DFT results

Crystal & Theory & Remark & ΔG of adsorption at 200 °C and a pressure of 10 Pa, harmonic adsorbate model [eV] & ΔG of adsorption at 300 °C and a pressure of 10 Pa, harmonic adsorbate model [eV] & ΔG of adsorption at 400 °C and a pressure of 10 Pa, harmonic adsorbate model [eV] \\
\hline
NO adspecies on the Si termination of TaSi2(10-12) & RPBE//rev-vdW-DF2 & the same calculation in rev-vdW-DF2 missed its lab check on binding energies; the surface itself rearranges & -0.79 & -0.53 & -0.27 \\